rev-vdW-DF2 run on Ru(acac)2(CO)2 adsorbed on Al/Ru-terminated RuAl(110), acac: acetylacetonate finished: ΔZPVE on adsorption = -0.13 eV, Bader net charge Q_ads = -2.19 e, ΔWF on adsorption, 1.77 nm² per adsorbate = -0.82 eV, highest harmonic vibrational frequency of the adsorbate = 3113 cm^-1
HSE run on ζ-Nb2O5, point defect Ag_i (remark: a further charge may be stable; a lower state may be missing; this method missed its lab check) finished: max. stable charge state q = 5 e, lowest stable charge state = 0.00 e
PBEsol on HSE06 geometries run on c-In2O3, nearest-neighbor Al_In–Ga_In pair, charge +1, spin 1/2, on the In site with 6 O at a mean 2.18 Å and the In site with 6 O at a mean 2.19 Å, about C1 symmetry, nucleus: Al with 6 O at 1.91 to 2.05 Å, part of the defect, 1.96 Å from the atom with the most spin (remark: the isotropic part lacks core polarization) finished: isotropic ²⁷Al HFCC = -18.2 MHz, ²⁷Al anisotropic hyperfine constant b (A∥ = a + 2b) = 0.64 MHz
r²SCAN run on amorphous mixed oxide of indium, gallium and zinc in the atomic proportions 3:1:1, In atom (bonded to 6 O; 3.85 Å from the defect) at interstitial H (charge -1; as H on metal; nearest metals In at 1.8 Å, In at 2.0 Å, Ga at 3.2 Å, Zn at 3.3 Å and Ga at 3.5 Å) (remark: such values missed their lab check, which had only other elements; a learned potential made the glass; usually not the lowest form at this charge; the sign means little, as η is near 1) finished: ¹¹⁵In NQCC (C_Q) = -153 MHz, asymmetry parameter η of the electric field gradient tensor = 0.96
r²SCAN+rVV10//rev-vdW-DF2 run on the reaction CHCHCCH* → CHCCHC* + H* on Ir(100) (remark: the same calculation in rev-vdW-DF2 missed its lab check) finished: intrinsic activation energy of the surface step, from the adsorbed reactant = 0.83 eV
HSE06-D3(BJ)//r²SCAN+rVV10 run on NH2/NH-terminated a-Si3N4 (4.3 NH2 nm⁻², 4.3 NH nm⁻²), etch step (*N)2(*NH)SiF + HCl(g) → (*N)2SiClF···*NH2 (HCl adding across the Si-N back bond (to *NH)), Si bound before reaction to one F (1.61 Å) and three N (1.70, 1.78 and 1.82 Å), 1.16 nm² in-plane cell (remark: one patch of a glass that a learned potential made; one site of one small amorphous model; the surface is metastable, as it has a lower form) finished: calculated thin-slab bandgap (before the etch step, surface states included) = 4.58 eV, highest occupied level of the slab relative to the vacuum level before reaction = -5.38 eV, slab conduction band minimum (CBM) including surface states, relative to vacuum, before reaction = -0.80 eV
r²SCAN run on CuAl2 in No. 140, Ti_Al + N_i defect complex, θ-type cell of 96 sites, r = 1.92 Å, 1 common host neighbour, 3 Al around N finished: change in relaxation volume upon pair formation = 1.4 Å³, max. displacement of a matrix atom = 0.20 Å, q_Bader(Ti) = 1.42 e, d_min(Ti-Cu) = 2.62 Å, distance of the titanium atom from its nominal lattice position = 0.05 Å, q_Bader(N) = -2.21 e
r²SCAN run on 3C-SiC in F-43m, P on Si's site next to a vacancy of Si, in its lowest form at each charge (remark: not checked against measurements) finished: algebraically smallest eigenvalue of P_ij, the elastic dipole tensor, in the -1 charge state with E_F at the valence-band edge (positive if the crystal expands) = -3.2 eV, second-largest principal value of the elastic dipole tensor P_ij at q = -1 with the Fermi level at the valence band edge (positive sign for expansion) = -2.8 eV, largest principal value of the elastic dipole tensor in charge state -1 with the Fermi level at the VBM (positive for lattice expansion) = 5.5 eV